With r²SCAN+rVV10, we obtain for CrTa$_{2}$Re$_{2}$O$_{15}$ (C2) a volumetric mass density of 6.04 g/cc, a signed distance to the hull of all other phases (positive above) of 40 meV per atom and a cohesion energy of 6.10 eV/atom.
With r²SCAN+rVV10, we obtain for KNa$_{2}$Y$_{3}$Hg$_{4}$ (P4/nmm) a volumetric mass density of 6.06 g/cc, a signed distance to the hull of all other phases (positive above) of 35 meV per atom, a cohesion energy of 2.31 eV/atom and a total density of states (TDOS) at E$_{F}$ of 0.61 per eV per atom.